Computed values

optB88-vdW predicts that BaSr2Ca3Mg6 in C2/m (remark: doubtful: it includes the strain energy of another functional's geometry) has an enthalpy of mixing ΔH_mix from the P4/mmm end members BaCaMg₂ and SrCaMg₂ of 1.681 meV/atom.